| Compound | Space group | System | Theory | Remark | Result |
|---|---|---|---|---|---|
| clean InN(0001)-(2×2) surface with In adatoms | - | neutral B atom on In's site, surface supercell of 1.30 nm² | rev-vdW-DF2//r2SCAN+rVV10 | r2SCAN+rVV10 missed its lab check; its electronic state is in doubt | segregation energy from the fifth atomic layer to the third atomic layer (negative if favourable) -0.36 eV |
| β-Si3N4 | - | iridium incorporated on the silicon sublattice, charge -1, spin 1, about Cs symmetry, nucleus: Si with 4 N at 1.66 to 1.73 Å, 3.17 Å from the atom with the most spin | DFT-HSE06 | the ground state is unsure | net spin on the atom (in its Voronoi cell) 0.021 electrons; net s spin on the atom (in its PAW sphere) 0.001 electrons; net p spin on the atom (in its PAW sphere) 0.005 electrons; net d spin on the atom (in its PAW sphere) 0.008 electrons |
| amorphous Si2N2O with 1.7 × 10¹⁴ NH2/cm², 3.4 × 10¹⁴ OH/cm² and 3.4 × 10¹⁴ NH/cm² | - | etch step (*NH)(*O)SiF2 + HF(g) + H2O(g) → (*NH)SiF3 + *OH + H2O(g) (HF breaking the Si-O back bond, with H2O as the proton's relay; once the site has reacted with 1 HF), the Si whose 1.62 Å bond is severed, initially bonded to F (1.58, 1.60 Å), O (1.62 Å) and N (1.68 Å), simulation cell of 1.18 nm² | HSE06-D3(BJ)//r2SCAN+rVV10 | one patch of a glass that a learned potential made; one site of one small amorphous model; the surface is metastable, as it has a lower form | calculated gap of the thin slab with its surface states (before the step) 5.13 eV; highest occupied level of the slab (before the step, relative to vacuum) -6.18 eV; lowest unoccupied level of the slab (before the step, relative to vacuum) -1.05 eV |
| amorphous In-Ga-Zn-O (In:Ga:Zn = 3:1:2) | - | O atom (bonded to 2 In and 2 Zn; 3.90 Å from the defect) at interstitial H (charge -1; as H on metal; nearest metals In at 1.8 Å, Zn at 2.0 Å, Ga at 2.7 Å, In at 2.8 Å and Zn at 2.9 Å) | LAK on r2SCAN geometries | such values missed their lab check; a learned potential made the glass; usually not the lowest form at this charge; includes a lasting rearrangement of the glass | quadrupole coupling C_Q of ¹⁷O -3.56 MHz |
| Al-site Ga near the a-Al2O3/a-InGa3Zn2O8 interface | - | 5.1 Å from interface 1 in a-Al2O3, coordinated by 6 O | TASK | one site in one model; shallow levels aren't counted | stable charge across the gap of amorphous InGa3Zn2O8 0.00 e |
| complex of one oxygen vacancy and 2 fluorine atoms near the interface of Si4O5N2 on Si(001) | - | z = 0.6 Å into Si, with z = 0 at interface 2 | TASK | one site in one model; one charge is only metastable; a nearby site is lower; a lower state of another sort isn't counted; the same calculation in HSE06 missed its lab check | transition level above valence band of Si (+2/+1) -0.31 eV; transition level above valence band of Si (+2/0) -0.58 eV |
| Al3Ru2 | I4/mmm, #139 | vacancy-assisted titanium migration, substitutional on the Ru site, paired with V_Ru | DFT-r2SCAN | a structure wasn't relaxed in its final electronic state | Bader charge of Ti (at the transition state) 1.14 e; magnetic moment of Ti (at the transition state) 0 μB; relaxation volume (at the transition state) 10.2 Å³; shortest Ti-Al distance (at the transition state) 2.65 Å; shortest Ti-Ru distance (at the transition state) 2.83 Å |
| Ir(acac)(CO)2 on Ir(111) pre-covered with 15.5 Zn atoms per nm² | - | 1.61 nm² cell, acac: acetylacetonate | RPBE//rev-vdW-DF2 | the same calculation in rev-vdW-DF2 missed its lab check on clean surfaces | adsorption energy (negative if bound) 0.42 eV |
| CHCC* → CH* + C2* on the N-terminated ε-TaN(10-11) surface | - | - | harmonic transition-state theory on rev-vdW-DF2 | this method missed its lab check on barriers | log10 of the forward rate constant in s⁻¹ (200 °C) -0.8; log10 of the forward rate constant in s⁻¹ (300 °C) 1.5; log10 of the forward rate constant in s⁻¹ (400 °C) 3.0; log10 of the backward rate constant in s⁻¹ (300 °C, per site at unit coverages) -5.0 |
| diffusion of the pair of substitutional B and a vacancy on Si sites along the Σ11 (113)[1-10] symmetric tilt grain boundary in fluorite CoSi2 | - | - | RPBE | not checked against measurements | segregation energy from the same defect in bulk CoSi2 (negative if bound) -1.90 eV |
| amorphous In-Ga-Zn-O (In:Ga:Zn = 1:2:1) | - | In atom (neighbours O at 2.16, 2.20, 2.22, 2.23 and 2.26 Å; H at 2.34 Å; nearest metal Zn at 3.14 Å; 1.89 Å from the defect) at an O vacancy holding one H (charge 0; as H on metal; the missing O was bonded to 1 In, 2 Ga and 1 Zn; nearest metals Ga at 1.8 Å, In at 1.9 Å, Zn at 2.6 Å, Ga at 2.6 Å and In at 3.6 Å) | DFT-r2SCAN | not checked against measurements; a learned potential made the glass; this method's Ga and In couplings were 30 to 70% too small in two measured radicals; the isotropic part lacks core polarization; this form is never the stable one in HSE06 | isotropic ¹¹⁵In hyperfine coupling 1091 MHz; principal ¹¹⁵In hyperfine value (smallest in size) 1048 MHz; principal ¹¹⁵In hyperfine value (middle in size) 1049 MHz; principal ¹¹⁵In hyperfine value (largest in size) 1176 MHz |
| α-Al2O3 | - | palladium incorporated on the aluminum sublattice, charge 0, spin 1/2, about C1 symmetry, nucleus: O with 4 Al at 1.85 to 1.98 Å, 4.7 Å from the atom with the most spin | DFT-HSE06 | - | principal ¹⁷O hyperfine value (smallest in size) -2.17 MHz; principal ¹⁷O hyperfine value (middle in size) -2.19 MHz; principal ¹⁷O hyperfine value (largest in size) -6.27 MHz; core-polarization part of the isotropic ¹⁷O hyperfine coupling 0.98 MHz |
| the gas-phase abstraction Ru(C2H5)Cp(CO)2 + Br → Ru(CH3CH)Cp(CO)2 + HBr | - | - | collision-limit rate theory on r2SCAN-D4//ωB97X-D3(BJ) | not checked against measurements; no saddle was found, and the real rate may be far lower | log10 of an upper bound on the rate constant in cm³ molecule⁻¹ s⁻¹ (100 °C, high-pressure limit) -10.2; log10 of an upper bound on the rate constant in cm³ molecule⁻¹ s⁻¹ (200 °C, high-pressure limit) -9.8; log10 of an upper bound on the rate constant in cm³ molecule⁻¹ s⁻¹ (300 °C, high-pressure limit) -9.6; log10 of an upper bound on the rate constant in cm³ molecule⁻¹ s⁻¹ (400 °C, high-pressure limit) -9.5 |
| pristine (110) facet of Ta | - | ordered monolayer of the phosphonic acid C12H24F3O3P (R-PO(OH)2 → RPO3H* + ½ H2, R = 12,12,12-trifluorododecyl), 3.26 × 10¹⁴ molecules/cm², 1 per cell | rev-vdW-DF2 | - | number of gauche bonds in the tails 0 per cell; mean number of bonds to the surface 4 per molecule; mean bond length from the molecule's O to the surface's Ta 2.27 Å |
| amorphous InGaZnO4 surface model (OH coverage = 6.9 nm⁻²) | - | those unreacted O-H bonds that were held in place (3 per cell) around the step O-ZrCl3* + H2O → O-ZrCl2(OH)* + HCl (earlier: ZrCl4 binds at O-H and loses Cl as HCl), simulation cell of 1.2 nm² | finite-field PBEsol | not checked against measurements; one small patch, and a learned potential made the glass; other bonds also changed, which the equation doesn't show; each bond is taken as a local mode | summed infrared intensity of their stretches (before the step, field normal to the surface) 61 km/mol |
| ordered Sc0.125Al0.875N | Cm, #8 | bismuth incorporated on the aluminum sublattice, alloy with ordered site occupancy, 2a crystallographic site with 4 adjacent nitrogen atoms, 1.91 Å away on average | r2SCAN with HSE06 band edges | spin-orbit coupling matters here, and is left out; the host's gap may be too narrow | transition level above valence band (-1/-2) 4.64 eV; transition level below conduction band (-1/-2) 0.71 eV |